First-principles data

Within r2SCAN+rVV10, an orthorhombic As<sub>2</sub>S<sub>5</sub>(011) slab (Fdd2) is found to have a specific surface energy of 0.2 J/m².
The (111) surface of CsLiSO3·2H2O (Cm) was studied in r2SCAN+rVV10 (remark: may be polar), where its specific surface energy equals 0.4 J/m².